We ran r2SCAN meta-GGA on the 193Ir Mössbauer spectrum of MnIrZn2 [Fm-3m] and found that its quadrupole splitting (QS) at the Ir site is -0.17 mm/s, its main component Vzz of the EFG tensor at Ir is -1.09 ×10²¹ V/m² and its ηQ(Ir) is 0.00.